Computed values

According to DFT (r2SCAN), a 2D sheet of rhombohedral Sn2VSe6 (R-3) (thickness of 2 layers) (remark: not the ground state; doubtful) has an E_vac − E_F of 5.85 eV.